{"formula": "In₀.₁₂₅Al₀.₃₁₂₅Ga₀.₅₆₂₅As/ZnSe₀.₈₇₅Te₀.₁₂₅ heterojunction on a (110) In₀.₁₂₅Ga₀.₈₇₅As substrate", "xc": "HSE06 + SOC", "remark": "this method failed a lab check: barrier for electrons", "barrier height for electrons going from In₀.₁₂₅Al₀.₃₁₂₅Ga₀.₅₆₂₅As to ZnSe₀.₈₇₅Te₀.₁₂₅ [eV]": -0.0822}
{"formula": "GaN/Al₀.₆₈₇₅Ga₀.₃₁₂₅N heterojunction on a (0001) GaN substrate", "xc": "HSE06 + SOC", "barrier height for electrons going from GaN to Al₀.₆₈₇₅Ga₀.₃₁₂₅N [eV]": 0.812, "calculated Eg(GaN) [eV]": 3.22, "calculated Eg(Al₀.₆₈₇₅Ga₀.₃₁₂₅N) [eV]": 4.45}
{"formula": "Si₀.₈₁₂₅Ge₀.₁₈₇₅/Si₀.₆₈₇₅Ge₀.₃₁₂₅ heterojunction on a (001) Si₀.₇₅Ge₀.₂₅ substrate", "xc": "HSE06 + SOC", "barrier height for electrons going from Si₀.₈₁₂₅Ge₀.₁₈₇₅ to Si₀.₆₈₇₅Ge₀.₃₁₂₅ [eV]": 0.108, "barrier height for holes going from Si₀.₈₁₂₅Ge₀.₁₈₇₅ to Si₀.₆₈₇₅Ge₀.₃₁₂₅ [eV]": -0.106, "calculated Eg(Si₀.₈₁₂₅Ge₀.₁₈₇₅) [eV]": 1.01, "calculated Eg(Si₀.₆₈₇₅Ge₀.₃₁₂₅) [eV]": 1.01}
{"formula": "InAs/In0.0625Al0.9375As0.25Sb0.75 on InP(001)", "xc": "HSE06 + SOC", "barrier height for electrons going from InAs to In₀.₀₆₂₅Al₀.₉₃₇₅As₀.₂₅Sb₀.₇₅ [eV]": 1.08, "barrier height for holes going from InAs to In₀.₀₆₂₅Al₀.₉₃₇₅As₀.₂₅Sb₀.₇₅ [eV]": -0.160, "calculated Eg(InAs) [eV]": 0.319, "calculated Eg(In₀.₀₆₂₅Al₀.₉₃₇₅As₀.₂₅Sb₀.₇₅) [eV]": 1.23}